Simulation summary

Calculations on a (110) film of RaTe (about 13 Å thick, with Sr for the outermost Ra) with PBEsol yield a VBM depth below vacuum of 4.22 eV. With PBEsol, we obtain for a neutral In vacancy (site 1 of 2) in RbYIn2Cl6 in R3 (30-atom cell, from the pure elements) an energy of formation of 1.26 eV. Calculations on iron at the molybdenum position in MoTiNb2C4 in I-4m2 (1 out of 4) with r2SCAN+rVV10 yield a density of states within about 0.4 eV of the Fermi energy of 0.379 states/eV per atom, a spin polarization P close to the Fermi level of -3.97 %, a total spin magnetic moment of the cell of 4.526 μB and a maximum local spin moment of 3.410 μB. Calculations on a neutral vacancy on the fluorine sublattice in KBPO4F in Cc (48-atom supercell, referenced to the pure elements) with PBEsol (remark: doubtful: the cell isn't fully relaxed) yield an energy of formation of 6.39 eV.